compound & symmetry & functional & remark & result \\
\hline
SrGa₂As₂O₇ & R32, rhombohedral & Boltzmann equation in r2SCAN & - & mean relative phonon linewidth at 300 K (BTE, r2SCAN) 26.20 % \\
Bi₄CdSe₇ & C2/m, monoclinic & hybrid DFT (HSE06) & - & calculated band gap 1.26 eV \\
InAlO₃ & P6₃/mmc, hexagonal & r2SCAN+rVV10 with independent particles and HSE06's gap, where absorption reaches 1 per μm & by direct transitions alone, 0.35 eV above the indirect gap & absorption onset (α = 1 μm⁻¹) 4.46 eV \\
CuGaTeSe & I2₁2₁2₁, orthorhombic & DFT (r2SCAN) & - & density ρ 5.75 g/cm^3; energy above the convex hull of competing phases 24 meV per atom; atomization energy per atom 3.32 eV atom⁻¹ \\